Computed values

Calculations on MoF6(a) → MoF5(a) + F(a) on the Mo(110) surface with a preadsorbed fluorine density of 7.1 atoms/nm² (1.12 nm² cell) with r2SCAN+rVV10//rev-vdW-DF2 (remark: this method puts whole depositions too far uphill; the layer rearranges into a higher form than its reference, and a lower one may exist; an adsorbed state may be short-lived; it may split as it lands) yield a ΔE_r (each adsorbed species calculated separately) of -1.78 eV.
Calculations on the aqueous equilibrium [Mo(H2O)6]³⁺ + NH3 ⇌ [Mo(NH3)(H2O)5]³⁺ + H2O with ωB97M-V/SMD//B3LYP-D4 with no outer waters (remark: this method missed its lab check; the method's mean absolute error on like measurements is 8.1 log units) yield a lg K for complex formation at 25 °C of 8.0 and a standard Gibbs energy of reaction (Δ_rG°) at 25 °C of -45.8 kJ/mol.
With HSE06 ΔSCF on r2SCAN geometries, we obtain for an O atom (neighbours Ga at 1.86 Å (which has 4 O), Zn at 2.02 Å (4 O), Zn at 2.08 Å (4 O), Zn at 2.17 Å (4 O); 2.56 Å from the defect) at an O vacancy (charge +2; the missing O was bonded to 1 In and 2 Ga; nearest metals Ga at 2.4 Å, Zn at 2.7 Å, Ga at 2.7 Å, In at 2.8 Å and Zn at 2.8 Å) in a-InGaZnO4 (cooling rate 3 K/ps) (remark: not checked against measurements; a learned potential made the glass; without the cell's charged background, about 0.2 eV higher per unit of positive charge) an O 1s BE shift vs. mean O BE of the defect-free film of 0.57 eV.
With r2SCAN-D4//PBE0-D3(BJ), we obtain for the gas-phase reaction cyclo[C(CH2CH3)CH2CH2CH2CH2CH] → cyclo[C(CH2CH3)CHCH2CH2CHCH] + H2 (remark: the same calculation in ωB97M-V missed its lab check on main-group barriers) a single-step activation enthalpy at 298 K of 232.6 kJ/mol.
With r2SCAN+rVV10, we obtain for a P atom (in PH2; bonded to 2 H, and to Si of the surface) of reacted PH3 (split into PH2 (on Si) and H (on N)) on bare (0001) β-Si3N4 (coverage 0.67 per nm²) (remark: the surface is metastable, as it has a lower form; other products may be lower) a bonded P–H distance of 1.42 Å, a bond length between adsorbate P and surface Si of 2.27 Å and a Δz above the uppermost heavy atom of the adsorbate-free surface of 1.7 Å.
With ωB97M-V/SMD//B3LYP-D4, we obtain for the aqueous cleavage of the Ga-As bond of Ga(OH)2(H2O)-AsH2 (a cluster model of GaAs) by OH⁻ (3 further explicit waters, etchant at 1 mol/L, hydrolysis) (remark: this method missed its lab check; the metal has fewer neighbors than in many solids, so may react far more easily than its film; the metal may hold too few waters; ωB97M-V's barriers on metals are below measured ones) a contribution of the gas-phase electronic energy to Δ‡G at T = 25 °C of 76.8 kJ/mol, a continuum solvation contribution to the Gibbs energy of activation at 25 °C of 12.2 kJ/mol, a ΔZPE‡ at 25 °C of -5.4 kJ/mol, a thermal enthalpy correction to ΔG‡ (excluding ZPE) at 25 °C of -0.8 kJ/mol and a −TΔS‡ at 25 °C of -0.1 kJ/mol.
Calculations on a surface Cu atom (bonded to 9 Cu, and to Zn of the adsorbate; level with the adsorbate-free surface's top heavy atom; one of 3 alike) beside reacted ZnCl2 (split into ClZn (on Cu) and Cl (on Cu)) on bare Cu(111) surface (coverage 1.14 per nm²) with r2SCAN ΔSCF on r2SCAN+rVV10 geometries (remark: its lab check passed, but had no case like this; other products may be lower) yield a Cu 2p3/2 core-level binding energy relative to E_F (calibrated against one experimental peak) of 932.75 eV, an E_B(Cu 2p3/2) − E_B(substrate Cu 2p3/2) of -0.05 eV, an initial-state component of the Cu 2p3/2 binding energy shift with respect to the substrate line of -0.07 eV and a final-state contribution to the Cu 2p3/2 core-level shift relative to the substrate peak of 0.02 eV.
Calculations on AlH2(NCO)⁻(g) → AlH(NCO)⁻(g) + H(g) with ωB97M-V//ωB97X-D3(BJ) (remark: not checked against measurements) yield a D(0 K) of 2.54 eV.
Calculations on a free-standing (-111) film of 6 cation layers cut from monoclinic (P21/c) ZrO2 (bare, doped with 2 N for O and 1 O vacancy per 44 Å² cell, dopants in the outermost cation layer) with one-shot HSE06 on r2SCAN+rVV10 orbitals and geometries (remark: not checked against measurements) yield a nitrogen incorporation energy with uptake of NH3 and release of H2O of 2.470 eV per N.
With harmonic transition-state theory on optB88-vdW//rev-vdW-DF2, we obtain for dissociation of adsorbed HCO into CH* and O* on Si-terminated NiSi2(111) (remark: the same calculation in rev-vdW-DF2 missed its lab check on barriers) a log10 of the forward rate coefficient in s⁻¹ at 200 °C of 1.0, a log10 of the forward rate coefficient in s⁻¹ at 300 °C of 3.2, a log10 of the forward rate coefficient in s⁻¹ at 400 °C of 4.8 and a log10 of the reverse rate constant in s⁻¹ at 300 °C, per site at unit coverages of 1.9.
Calculations on acetic acid-induced Sn–O scission in Sn(OH)3-OSn(OH)3 (a cluster mimicking SnO2) in aqueous medium (3 further explicit waters, etchant at 1 mol/L, a path on which the metal first binds the new group) with LC-ωPBE-D3(BJ)/SMD//B3LYP-D4 (remark: this method missed its lab check; the change with temperature is unreliable; the metal has fewer neighbors than in many solids, so may react far more easily than its film; the metal may hold too few waters; ωB97M-V's barriers on metals are below measured ones; forms with a further bridge, which can be much lower, were left out) yield a per-bond log10 TST rate (rate in s⁻¹) for 1 M etchant at T = 80 °C of 4.5.
With rev-vdW-DF2//r2SCAN+rVV10, we obtain for trimethylsiloxy-functionalized α-cristobalite SiO2(101) (2.4 OSiMe3 and 2.4 OH per nm²) with adsorbed HfF4 (coverage 0.61 per nm², intact) (remark: not checked against measurements; distant slab atoms move, so it may depend on the cell's size; one of several forms of this termination) a ΔE_ads (negative means binding) of -0.89 eV.
With CCSD(T)//ωB97X-D3(BJ), we obtain for the gas-phase dissociation GaMe2(AsH3) → GaMe(AsH3) + CH3 (remark: not checked against measurements) a BDE(0 K) of 1.49 eV.
Calculations on Mo(CO)6 adsorbed on a full inhibitor layer of CF3COOH (bound by CF3COOH + OH* → C2O2F3* + H2O; 3.6 per nm²) on amorphous Al2O3 with 7.2 OH per nm² (1.11 nm² cell, gas at 10 Pa) with transition-state theory on optB88-vdW//r2SCAN+rVV10 (remark: not checked against measurements; one patch of a glass that a learned potential made; the slab has a lower form; with estimated vibrations) yield a log10 θ_mol,eq (fractional, non-reactive) at 250 °C of -5.7.
Calculations on a single C adatom per surface supercell on the Al-terminated (100) face of CsCl-structured NiAl (131 Å² surface cell) with PBEsol + Boltzmann transport (remark: the same calculation in r2SCAN missed its lab check on pure metals) yield a diffuse scattering fraction 1 - p (0 for specular scattering) of 0.420, an excess resistivity × film thickness per surface, thick-film limit of 4.82 μΩ cm nm, a σ_diff per defect of 52.1 Å² and a ρt (defective) − ρt (clean), scaled to an areal defect density of 1 nm⁻² of 5.98 μΩ cm nm.
With B3LYP-D4/C-PCM, we obtain for the second intermediate in the aqueous cleavage of the Si-O bond of SiF3-OSi(CH3)3 (a cluster model of a silylated oxide or low-k film) by HF with H3O⁺ (3 further explicit waters, etchant at 1 mol/L, its parts already together, associative path; at this point: adduct) a Si–O distance to the leaving group of 1.831 Å.